Relaxed structures from a DFT study of N on O's site next to N on O's site in HfO2 (Pca21)

They can include metastable forms and reference structures, such as a clean host or a free molecule. Learned potentials proposed many of the starting structures, and made any amorphous part.

A periodic cell (Hf48N2O94, charge +3, net moment 1 μB), relaxed in HSE06:
144
Lattice="-5.245 -10.0681 5.0615 -5.245 5.0341 -10.1229 5.245 -5.0341 -10.1229" pbc="T T T"
Hf -0.29 -1.273 -17.736
O -1.395 -4.824 -16.457
O -1.369 0.181 -16.372
O -0.726 -2.158 -15.916
Hf -2.438 -6.182 -15.21
Hf 0.163 -3.852 -15.187
Hf -2.509 -1.223 -15.17
O -3.836 -5.217 -13.933
O -1.201 -4.845 -13.93
O -3.909 -0.225 -13.908
O -1.405 0.05 -13.778
O -4.462 -7.863 -13.408
O -1.855 -7.166 -13.44
O -4.548 -2.88 -13.364
O 0.756 -2.849 -13.405
O -1.903 -2.257 -13.395
Hf -2.627 -8.895 -12.915
Hf -5.415 -6.19 -12.703
Hf -0.138 -6.179 -12.665
Hf -2.803 -3.882 -12.654
Hf 2.469 -3.895 -12.629
Hf -0.185 -1.25 -12.617
Hf -2.89 1.112 -12.597
O -1.608 -9.953 -11.438
O -3.973 -5.302 -11.37
O 1.239 -5.224 -11.378
O -1.336 -4.788 -11.39
O 3.841 -4.845 -11.363
O -4.056 -0.213 -11.376
O -1.423 0.182 -11.344
N -3.932 -8.833 -11.101
O -0.778 -7.223 -10.887
O -5.973 -7.138 -10.914
O 1.924 -2.851 -10.859
O -3.368 2.166 -10.858
N -3.311 -7.887 -10.848
O -3.321 -2.898 -10.83
O -5.952 -2.171 -10.815
O -0.693 -2.165 -10.821
Hf 0.159 -8.858 -10.104
Hf 2.776 -6.2 -10.131
Hf -2.349 -6.018 -10.058
Hf -5.07 -3.858 -10.118
Hf 0.23 -3.827 -10.098
Hf -2.459 -1.185 -10.097
Hf -5.119 1.15 -10.116
Hf -2.401 -11.323 -9.993
Hf -5.613 -8.666 -9.682
O -3.96 -10.2 -9.027
O -1.227 -9.88 -8.862
O -6.469 -4.888 -8.858
O -3.848 -0.196 -8.855
O -6.486 0.183 -8.853
O -3.818 -5.193 -8.827
O 1.419 -5.216 -8.84
O 4.024 -4.857 -8.825
O -1.19 -4.812 -8.842
O -1.22 0.186 -8.843
O -7.002 -7.427 -8.517
O -1.891 -7.212 -8.359
O -1.895 -12.248 -8.269
O 0.716 -7.893 -8.323
O 3.32 -7.22 -8.317
O -4.547 -2.865 -8.302
O 0.737 -2.849 -8.296
O -7.168 -2.174 -8.299
O -1.907 -2.164 -8.301
O -4.566 2.148 -8.338
O -4.488 -7.827 -8.228
Hf -0.14 -11.24 -7.575
Hf -2.787 -8.893 -7.598
Hf 2.434 -8.936 -7.599
Hf -0.152 -6.211 -7.557
Hf 2.475 -3.851 -7.561
Hf -8.04 -3.85 -7.558
Hf -2.785 -3.818 -7.555
Hf -5.409 -1.169 -7.592
Hf -0.17 -1.166 -7.589
Hf -2.799 1.173 -7.604
Hf -5.403 -6.13 -7.532
O -4.021 -10.257 -6.395
O 1.233 -10.269 -6.332
O -1.395 -9.876 -6.343
O -9.286 -5.229 -6.257
O -4.025 -5.201 -6.307
O 1.23 -5.222 -6.312
O -6.663 -4.867 -6.33
O -1.404 -4.847 -6.325
O -4.017 -0.144 -6.315
O -1.406 0.222 -6.306
O -3.413 2.34 -5.893
O -0.685 -12.235 -5.777
O -3.325 -7.904 -5.78
O 1.899 -7.917 -5.805
O -5.993 -7.222 -5.822
O -0.705 -7.202 -5.781
O 1.939 -2.865 -5.766
O -3.319 -2.838 -5.775
O -5.943 -2.162 -5.804
O -0.697 -2.159 -5.778
O -8.542 -2.894 -5.727
Hf -2.445 -11.23 -5.073
Hf -5.088 -8.907 -5.078
Hf 0.161 -8.892 -5.059
Hf -7.717 -6.261 -5.054
Hf -5.042 -3.821 -5.062
Hf 0.154 -13.907 -5.023
Hf -2.459 -6.207 -5.047
Hf 0.162 -3.857 -5.049
Hf -2.426 -1.159 -5.043
O -6.432 -4.872 -3.851
O -3.846 -10.259 -3.825
O -1.231 -9.874 -3.819
O -3.845 -5.225 -3.783
O -1.238 -4.831 -3.79
O -3.829 -0.175 -3.795
O -1.205 0.193 -3.771
O -9.095 -5.291 -3.641
O -1.884 -12.254 -3.285
O -4.551 -7.9 -3.263
O -7.15 -7.23 -3.284
O -1.924 -7.207 -3.255
O -4.541 -2.852 -3.26
O 0.724 -2.853 -3.243
O -1.915 -2.163 -3.234
Hf -2.803 -8.888 -2.553
Hf -5.422 -6.244 -2.513
Hf -0.206 -6.227 -2.527
Hf -2.806 -3.861 -2.522
Hf -0.172 -1.181 -2.493
O -4.014 -10.259 -1.268
O -1.384 -9.835 -1.291
O -4.108 -5.19 -1.257
O -1.448 -4.866 -1.259
O -3.344 -7.896 -0.737
O -5.946 -7.215 -0.683
O -3.362 -2.847 -0.714
O -0.733 -2.186 -0.708
Hf -2.469 -11.183 -0.046
Hf -5.059 -8.906 0.021
Hf -2.468 -6.23 0.012
O -3.816 -10.279 1.301
O -3.859 -5.233 1.264
O -4.533 -7.906 1.83

A periodic cell (Hf48N2O94, charge +1, net moment 1 μB), relaxed in HSE06:
144
Lattice="-5.245 -10.0681 5.0615 -5.245 5.0341 -10.1229 5.245 -5.0341 -10.1229" pbc="T T T"
Hf -0.069 -1.117 -17.832
O -1.401 -4.846 -16.405
O -1.404 0.002 -16.444
N 0.19 -2.323 -16.06
N 1.509 -2.651 -15.955
O -3.207 -2.839 -15.904
Hf -2.472 -6.233 -15.162
Hf -2.563 -1.104 -15.11
Hf 0.152 -4.109 -15.047
O -3.837 -5.21 -13.912
O -3.861 -0.169 -13.899
O -1.231 0.181 -13.925
O -1.253 -4.923 -13.827
O -1.867 -2.217 -13.465
O -4.524 -7.87 -13.412
O -1.906 -7.221 -13.363
O -4.505 -2.833 -13.394
O 0.674 -2.947 -13.264
Hf -5.42 -6.21 -12.656
Hf -2.785 -8.874 -12.649
Hf -0.167 -6.262 -12.566
Hf -2.791 -3.87 -12.631
Hf 2.455 -3.844 -12.625
Hf -0.164 -1.201 -12.649
Hf -2.784 1.201 -12.641
O -4.02 -10.135 -11.434
O -1.382 -9.851 -11.389
O -4.044 -5.215 -11.384
O 3.84 -4.85 -11.385
O -4.031 -0.195 -11.391
O -1.407 0.173 -11.399
O 1.223 -5.23 -11.347
O -1.414 -4.848 -11.345
O -5.976 -7.25 -10.882
O -3.337 -2.853 -10.854
O -3.323 2.176 -10.882
O -3.325 -7.861 -10.832
O -0.702 -7.206 -10.79
O 1.93 -2.863 -10.813
O -5.968 -2.184 -10.841
O -0.714 -2.174 -10.836
Hf -2.43 -11.167 -10.116
Hf -5.075 -8.888 -10.115
Hf 0.198 -8.896 -10.106
Hf -2.459 -6.199 -10.086
Hf 2.8 -6.203 -10.101
Hf -5.08 -3.861 -10.116
Hf 0.176 -3.856 -10.103
Hf -2.456 -1.175 -10.122
Hf -5.08 1.172 -10.144
O -3.856 -10.27 -8.862
O -1.217 -9.858 -8.853
O -6.463 -4.848 -8.865
O 4.023 -4.788 -8.87
O -3.844 -0.189 -8.856
O -1.229 0.197 -8.865
O -3.84 -5.213 -8.848
O 1.42 -5.225 -8.823
O -1.207 -4.835 -8.83
O -6.453 0.189 -8.842
O -4.482 2.206 -8.449
O -1.929 -12.229 -8.333
O -4.536 -7.894 -8.319
O 0.738 -7.889 -8.295
O -7.152 -7.199 -8.324
O -1.916 -7.195 -8.275
O 3.399 -7.203 -8.288
O -4.539 -2.86 -8.309
O 0.718 -2.861 -8.292
O -7.16 -2.174 -8.306
O -1.919 -2.167 -8.308
Hf -0.169 -11.232 -7.585
Hf -2.799 -8.889 -7.577
Hf 2.481 -8.883 -7.591
Hf -5.41 -6.2 -7.591
Hf -0.167 -6.205 -7.578
Hf -8.044 -3.868 -7.604
Hf -2.79 -3.857 -7.576
Hf 2.465 -3.864 -7.569
Hf -5.419 -1.188 -7.585
Hf -0.175 -1.168 -7.605
Hf -2.817 1.173 -7.631
O -4.029 -10.261 -6.33
O 1.223 -10.234 -6.323
O -1.403 -9.871 -6.327
O -9.274 -5.217 -6.343
O -4.032 -5.227 -6.32
O 1.185 -5.203 -6.299
O -6.65 -4.839 -6.333
O -1.416 -4.843 -6.308
O -4 -0.227 -6.317
O -1.439 0.225 -6.325
O -0.709 -12.228 -5.8
O -3.324 -7.901 -5.776
O -5.951 -7.213 -5.801
O -0.672 -7.2 -5.763
O -8.575 -2.856 -5.807
O -3.323 -2.877 -5.762
O 1.931 -2.89 -5.757
O -5.942 -2.159 -5.756
O -0.699 -2.152 -5.795
Hf 0.169 -13.906 -5.088
Hf -2.452 -11.233 -5.053
Hf -5.077 -8.895 -5.064
Hf 0.187 -8.891 -5.052
Hf -7.686 -6.216 -5.078
Hf -2.45 -6.213 -5.052
Hf -2.432 -1.189 -5.063
Hf -5.073 -3.865 -5.049
Hf 0.139 -3.835 -5.048
O -3.844 -10.253 -3.8
O -1.202 -9.87 -3.803
O -9.063 -5.192 -3.834
O -3.834 -5.233 -3.792
O -6.456 -4.861 -3.8
O -1.215 -4.857 -3.783
O -1.219 0.184 -3.796
O -3.807 -0.256 -3.744
O -4.544 -7.898 -3.255
O -7.154 -7.216 -3.279
O 0.709 -2.854 -3.254
O -1.9 -2.201 -3.267
O -1.924 -12.228 -3.243
O -1.916 -7.217 -3.245
O -4.548 -2.891 -3.217
Hf -2.804 -8.895 -2.524
Hf -5.422 -6.213 -2.534
Hf -0.19 -6.221 -2.509
Hf -2.791 -3.869 -2.525
Hf -0.175 -1.174 -2.527
O -4.046 -10.26 -1.269
O -1.419 -9.888 -1.265
O -4.036 -5.24 -1.253
O -1.421 -4.857 -1.254
O -3.362 -7.888 -0.725
O -6.058 -7.241 -0.743
O -3.322 -2.86 -0.712
O -0.712 -2.168 -0.728
Hf -2.462 -11.245 -0.002
Hf -5.092 -8.897 0.001
Hf -2.463 -6.216 0.013
O -3.844 -10.254 1.251
O -3.836 -5.22 1.274
O -4.548 -7.887 1.799

A periodic cell (Hf48N2O94, charge +3, net moment 1 μB), relaxed in DD-r2SCAN (21.2% exact exchange):
144
Lattice="-5.2256 -10.0338 5.043 -5.2256 5.0169 -10.086 5.2256 -5.0169 -10.086" pbc="T T T"
Hf -0.28 -1.261 -17.668
O -1.379 -4.798 -16.403
O -1.354 0.189 -16.316
O -0.714 -2.141 -15.849
Hf -2.425 -6.155 -15.16
Hf 0.167 -3.838 -15.136
Hf -2.497 -1.214 -15.118
O -3.824 -5.201 -13.889
O -1.199 -4.819 -13.885
O -3.896 -0.225 -13.861
O -1.4 0.058 -13.737
O -4.446 -7.838 -13.352
O -1.855 -7.127 -13.381
O 0.752 -2.844 -13.35
O -4.533 -2.874 -13.307
O -1.899 -2.238 -13.335
Hf -2.611 -8.857 -12.871
Hf -5.391 -6.164 -12.66
Hf -0.133 -6.153 -12.623
Hf -2.787 -3.869 -12.612
Hf 2.464 -3.881 -12.586
Hf -0.179 -1.239 -12.578
Hf -2.873 1.112 -12.555
O -1.58 -9.906 -11.397
O -1.322 -4.767 -11.353
O -3.947 -5.288 -11.336
O 1.242 -5.21 -11.341
O 3.837 -4.821 -11.324
O -4.029 -0.216 -11.338
O -1.405 0.189 -11.311
N -3.912 -8.827 -11.071
O -5.939 -7.103 -10.868
N -3.316 -7.877 -10.782
O -0.774 -7.195 -10.844
O -3.298 -2.895 -10.782
O 1.928 -2.848 -10.811
O -5.92 -2.153 -10.766
O -0.68 -2.148 -10.775
O -3.344 2.154 -10.811
Hf 0.158 -8.833 -10.076
Hf 2.77 -6.177 -10.095
Hf -5.05 -3.845 -10.085
Hf 0.23 -3.814 -10.065
Hf -2.446 -1.178 -10.066
Hf -5.096 1.146 -10.083
Hf -2.388 -11.279 -9.96
Hf -2.34 -5.999 -10.029
Hf -5.582 -8.635 -9.652
O -3.951 -10.171 -8.995
O -1.227 -9.838 -8.832
O -3.81 -5.183 -8.802
O 1.411 -5.202 -8.812
O -6.451 -4.86 -8.828
O -1.191 -4.79 -8.816
O 4.009 -4.834 -8.796
O -3.837 -0.199 -8.828
O -6.466 0.19 -8.827
O -1.219 0.193 -8.817
O -6.973 -7.391 -8.48
O 0.709 -7.87 -8.289
O -1.888 -7.178 -8.322
O 3.308 -7.185 -8.277
O -4.534 -2.863 -8.262
O 0.73 -2.845 -8.257
O -7.146 -2.155 -8.258
O -1.903 -2.148 -8.264
O -4.551 2.138 -8.302
O -1.893 -12.196 -8.233
O -4.476 -7.812 -8.178
Hf -0.135 -11.198 -7.551
Hf -2.769 -8.861 -7.569
Hf 2.429 -8.903 -7.577
Hf -5.385 -1.161 -7.568
Hf -0.165 -1.158 -7.566
Hf -2.784 1.169 -7.583
Hf -0.147 -6.186 -7.535
Hf -5.381 -6.106 -7.51
Hf -8.006 -3.836 -7.533
Hf -2.771 -3.808 -7.534
Hf 2.471 -3.838 -7.537
O -3.993 -10.228 -6.375
O 1.239 -10.238 -6.314
O -1.377 -9.836 -6.322
O -3.997 -5.189 -6.289
O 1.235 -5.207 -6.294
O -6.626 -4.841 -6.31
O -1.387 -4.822 -6.308
O -3.991 -0.147 -6.297
O -1.391 0.231 -6.289
O -9.241 -5.214 -6.237
O -3.393 2.333 -5.871
O 1.902 -7.895 -5.777
O -5.96 -7.187 -5.791
O -0.692 -7.169 -5.753
O -5.909 -2.144 -5.773
O -0.673 -12.186 -5.749
O -3.3 -7.884 -5.746
O -8.498 -2.89 -5.694
O 1.943 -2.86 -5.737
O -3.295 -2.834 -5.748
O -0.684 -2.141 -5.749
Hf -2.434 -11.189 -5.058
Hf -5.065 -8.876 -5.063
Hf 0.157 -13.86 -5.007
Hf 0.164 -8.861 -5.044
Hf -7.684 -6.235 -5.036
Hf -2.445 -6.181 -5.032
Hf -5.018 -3.81 -5.05
Hf 0.165 -3.842 -5.035
Hf -2.415 -1.151 -5.031
O -3.835 -10.229 -3.814
O -1.23 -9.833 -3.808
O -3.833 -5.21 -3.774
O -6.407 -4.849 -3.841
O -1.234 -4.807 -3.781
O -3.817 -0.176 -3.787
O -1.204 0.201 -3.763
O -9.059 -5.272 -3.628
O -1.88 -12.204 -3.265
O -7.123 -7.197 -3.265
O -4.536 -7.879 -3.242
O -1.919 -7.172 -3.233
O -4.529 -2.848 -3.241
O 0.719 -2.847 -3.224
O -1.911 -2.146 -3.216
Hf -2.787 -8.858 -2.547
Hf -5.395 -6.219 -2.509
Hf -0.199 -6.201 -2.521
Hf -2.791 -3.846 -2.517
Hf -0.167 -1.171 -2.488
O -3.99 -10.226 -1.269
O -1.369 -9.794 -1.29
O -4.077 -5.178 -1.257
O -1.431 -4.841 -1.26
O -3.32 -7.875 -0.725
O -5.914 -7.18 -0.672
O -3.342 -2.841 -0.705
O -0.721 -2.171 -0.699
Hf -2.457 -11.141 -0.048
Hf -5.037 -8.875 0.017
Hf -2.457 -6.203 0.006
O -3.805 -10.247 1.292
O -3.849 -5.217 1.253
O -4.519 -7.884 1.833

A periodic cell (Hf48N2O94, charge +1, net moment 1 μB), relaxed in DD-r2SCAN (21.2% exact exchange):
144
Lattice="-5.2256 -10.0338 5.043 -5.2256 5.0169 -10.086 5.2256 -5.0169 -10.086" pbc="T T T"
Hf -0.07 -1.112 -17.767
O -1.39 -4.826 -16.351
O -1.391 0.012 -16.385
N 0.179 -2.304 -15.986
N 1.501 -2.643 -15.892
O -3.192 -2.838 -15.836
Hf -2.464 -6.21 -15.11
Hf -2.549 -1.102 -15.06
Hf 0.151 -4.098 -14.995
O -3.83 -5.198 -13.864
O -3.851 -0.176 -13.854
O -1.231 0.185 -13.876
O -1.256 -4.902 -13.781
O -4.513 -7.85 -13.354
O -1.866 -2.203 -13.405
O -1.905 -7.188 -13.304
O -4.494 -2.832 -13.335
O 0.665 -2.946 -13.205
Hf -2.773 -8.846 -12.607
Hf -5.399 -6.187 -12.612
Hf -2.781 -3.859 -12.587
Hf 2.448 -3.834 -12.58
Hf -0.161 -1.196 -12.603
Hf -2.772 1.193 -12.598
Hf -0.165 -6.239 -12.523
O -3.998 -10.104 -11.395
O -1.371 -9.813 -11.351
O -4.008 -0.2 -11.353
O -1.394 0.177 -11.36
O -4.021 -5.203 -11.344
O 1.227 -5.218 -11.309
O -1.4 -4.826 -11.307
O 3.834 -4.828 -11.345
O -3.306 -7.842 -10.781
O -5.948 -7.217 -10.833
O -3.318 -2.851 -10.804
O 1.93 -2.86 -10.764
O -5.939 -2.168 -10.792
O -0.704 -2.159 -10.784
O -3.304 2.16 -10.833
O -0.693 -7.173 -10.741
Hf -2.425 -11.126 -10.083
Hf -5.057 -8.859 -10.081
Hf 0.196 -8.867 -10.072
Hf -2.45 -6.176 -10.053
Hf 2.789 -6.181 -10.066
Hf -5.062 -3.85 -10.081
Hf 0.175 -3.845 -10.068
Hf -2.448 -1.169 -10.086
Hf -5.061 1.165 -10.111
O -3.849 -10.24 -8.832
O -1.221 -9.818 -8.824
O -3.833 -5.201 -8.819
O 1.409 -5.212 -8.794
O -6.446 -4.827 -8.836
O -1.209 -4.813 -8.801
O 4.003 -4.768 -8.839
O -3.838 -0.193 -8.826
O -6.437 0.194 -8.814
O -1.233 0.202 -8.835
O -4.475 2.192 -8.411
O -1.929 -12.181 -8.294
O -4.525 -7.874 -8.279
O 0.728 -7.869 -8.255
O -7.132 -7.168 -8.285
O -4.529 -2.859 -8.268
O 0.709 -2.858 -8.251
O -7.14 -2.159 -8.266
O -1.919 -2.152 -8.266
O -1.916 -7.163 -8.235
O 3.379 -7.172 -8.246
Hf -0.169 -11.192 -7.56
Hf -2.788 -8.86 -7.551
Hf 2.472 -8.855 -7.566
Hf -5.389 -6.178 -7.565
Hf -0.166 -6.182 -7.553
Hf -8.013 -3.857 -7.579
Hf -2.779 -3.846 -7.551
Hf -5.398 -1.182 -7.56
Hf -0.174 -1.161 -7.579
Hf -2.809 1.169 -7.605
Hf 2.457 -3.852 -7.543
O -4.006 -10.231 -6.309
O 1.225 -10.206 -6.302
O -1.39 -9.831 -6.307
O -9.232 -5.206 -6.323
O -4.009 -5.215 -6.3
O 1.19 -5.191 -6.28
O -6.618 -4.817 -6.313
O -1.403 -4.821 -6.289
O -3.98 -0.23 -6.297
O -1.428 0.23 -6.304
O -0.7 -12.179 -5.769
O -5.922 -7.181 -5.77
O -8.536 -2.854 -5.776
O -0.689 -2.138 -5.763
O -3.305 -7.882 -5.745
O -0.663 -7.168 -5.732
O -3.304 -2.875 -5.732
O 1.931 -2.888 -5.726
O -5.913 -2.143 -5.724
Hf 0.169 -13.861 -5.072
Hf -7.659 -6.193 -5.062
Hf -2.443 -11.193 -5.037
Hf -5.059 -8.867 -5.047
Hf 0.186 -8.863 -5.037
Hf -2.441 -6.19 -5.036
Hf -5.055 -3.853 -5.034
Hf 0.14 -3.826 -5.032
Hf -2.423 -1.185 -5.045
O -3.837 -10.224 -3.788
O -1.205 -9.83 -3.792
O -9.035 -5.178 -3.824
O -3.827 -5.221 -3.781
O -6.439 -4.838 -3.789
O -1.217 -4.835 -3.773
O -1.222 0.188 -3.783
O -3.801 -0.263 -3.732
O -7.135 -7.184 -3.259
O -1.923 -12.179 -3.221
O -4.534 -7.879 -3.233
O -1.915 -7.185 -3.224
O -4.537 -2.889 -3.196
O 0.7 -2.854 -3.232
O -1.899 -2.187 -3.245
Hf -2.792 -8.867 -2.518
Hf -5.402 -6.19 -2.528
Hf -0.188 -6.198 -2.504
Hf -2.781 -3.858 -2.518
Hf -0.173 -1.169 -2.521
O -4.024 -10.23 -1.267
O -1.406 -9.848 -1.263
O -4.015 -5.228 -1.252
O -1.409 -4.835 -1.254
O -3.343 -7.869 -0.713
O -6.032 -7.21 -0.731
O -3.303 -2.858 -0.699
O -0.703 -2.154 -0.716
Hf -2.453 -11.204 -0.004
Hf -5.075 -8.868 -0.001
Hf -2.454 -6.192 0.01
O -3.837 -10.225 1.244
O -3.83 -5.208 1.266
O -4.537 -7.868 1.802

A periodic cell (Hf48N2O94, charge +3, net moment 1 μB), relaxed in r2SCAN:
144
Lattice="-5.2462 -10.0603 5.0588 -5.2462 5.0301 -10.1176 5.2462 -5.0301 -10.1176" pbc="T T T"
Hf -0.282 -1.264 -17.725
O -1.387 -4.808 -16.453
O -1.364 0.191 -16.368
O -0.709 -2.143 -15.895
Hf -2.434 -6.172 -15.21
Hf 0.169 -3.85 -15.187
Hf -2.504 -1.215 -15.17
O -3.836 -5.218 -13.931
O -1.2 -4.83 -13.928
O -3.907 -0.228 -13.904
O -1.401 0.059 -13.779
O -4.469 -7.862 -13.39
O -1.865 -7.147 -13.422
O 0.75 -2.852 -13.39
O -1.912 -2.244 -13.376
O -4.554 -2.883 -13.348
Hf -2.626 -8.883 -12.902
Hf -5.413 -6.181 -12.702
Hf -0.135 -6.169 -12.667
Hf -2.8 -3.879 -12.654
Hf 2.472 -3.893 -12.629
Hf -0.183 -1.246 -12.619
Hf -2.886 1.116 -12.598
O -1.586 -9.931 -11.427
O -3.969 -5.301 -11.369
O 1.243 -5.227 -11.376
O -1.331 -4.777 -11.389
O 3.847 -4.832 -11.36
O -4.048 -0.217 -11.373
O -1.415 0.193 -11.344
N -3.926 -8.843 -11.096
O -0.77 -7.212 -10.875
O -5.964 -7.121 -10.902
N -3.319 -7.882 -10.818
O -3.31 -2.9 -10.816
O 1.937 -2.855 -10.844
O -5.941 -2.159 -10.799
O -0.681 -2.154 -10.809
O -3.355 2.161 -10.844
Hf 0.16 -8.857 -10.109
Hf 2.782 -6.192 -10.13
Hf -2.351 -6.014 -10.063
Hf -5.07 -3.855 -10.119
Hf 0.232 -3.825 -10.1
Hf -2.456 -1.18 -10.101
Hf -5.115 1.15 -10.116
Hf -2.395 -11.31 -9.994
Hf -5.599 -8.654 -9.68
O -3.959 -10.195 -9.028
O -1.224 -9.863 -8.857
O -6.474 -4.869 -8.855
O -3.848 -0.202 -8.855
O -6.487 0.192 -8.853
O -3.823 -5.199 -8.826
O 1.42 -5.218 -8.838
O -1.193 -4.802 -8.842
O 4.027 -4.844 -8.823
O -1.219 0.195 -8.844
O -7.005 -7.408 -8.505
O -1.903 -12.227 -8.257
O 0.711 -7.891 -8.313
O -1.898 -7.2 -8.346
O 3.32 -7.204 -8.303
O -4.554 -2.87 -8.288
O 0.73 -2.853 -8.285
O -7.175 -2.161 -8.284
O -1.913 -2.154 -8.29
O -4.57 2.142 -8.325
O -4.496 -7.832 -8.196
Hf -0.135 -11.228 -7.577
Hf -2.778 -8.886 -7.596
Hf 2.438 -8.928 -7.603
Hf -0.148 -6.202 -7.562
Hf -8.039 -3.846 -7.56
Hf -2.784 -3.818 -7.56
Hf 2.48 -3.847 -7.563
Hf -5.407 -1.164 -7.595
Hf -0.167 -1.162 -7.593
Hf -2.795 1.17 -7.609
Hf -5.405 -6.119 -7.534
O -4.013 -10.258 -6.397
O 1.24 -10.265 -6.333
O -1.386 -9.86 -6.341
O -9.282 -5.229 -6.254
O -4.018 -5.205 -6.305
O 1.236 -5.223 -6.313
O -6.658 -4.852 -6.327
O -1.397 -4.834 -6.326
O -4.01 -0.152 -6.316
O -1.4 0.232 -6.307
O -3.401 2.333 -5.884
O -0.674 -12.219 -5.766
O -3.309 -7.906 -5.762
O 1.914 -7.915 -5.794
O -5.98 -7.205 -5.805
O -0.692 -7.188 -5.771
O 1.949 -2.865 -5.757
O -3.307 -2.842 -5.765
O -5.931 -2.15 -5.791
O -0.686 -2.148 -5.767
O -8.532 -2.894 -5.715
Hf -2.443 -11.218 -5.077
Hf -5.084 -8.9 -5.084
Hf 0.166 -8.884 -5.063
Hf -7.714 -6.251 -5.052
Hf 0.166 -3.853 -5.055
Hf -5.039 -3.819 -5.065
Hf 0.159 -13.897 -5.024
Hf -2.454 -6.198 -5.05
Hf -2.423 -1.155 -5.05
O -3.847 -10.259 -3.827
O -1.231 -9.856 -3.82
O -3.843 -5.226 -3.783
O -6.429 -4.86 -3.848
O -1.235 -4.817 -3.791
O -3.829 -0.179 -3.798
O -1.205 0.203 -3.773
O -9.093 -5.29 -3.636
O -1.89 -12.235 -3.274
O -4.555 -7.9 -3.253
O -7.153 -7.216 -3.272
O -4.548 -2.854 -3.251
O -1.929 -7.191 -3.242
O 0.719 -2.854 -3.234
O -1.92 -2.152 -3.225
Hf -2.799 -8.882 -2.559
Hf -5.416 -6.235 -2.519
Hf -0.2 -6.217 -2.532
Hf -2.801 -3.856 -2.528
Hf -0.168 -1.174 -2.499
O -4.01 -10.255 -1.273
O -1.378 -9.817 -1.294
O -4.096 -5.194 -1.259
O -1.44 -4.852 -1.262
O -3.331 -7.896 -0.727
O -5.933 -7.2 -0.675
O -3.352 -2.85 -0.705
O -0.721 -2.177 -0.701
Hf -2.467 -11.169 -0.052
Hf -5.056 -8.899 0.013
Hf -2.465 -6.22 0.003
O -3.817 -10.277 1.299
O -3.859 -5.234 1.259
O -4.54 -7.905 1.838
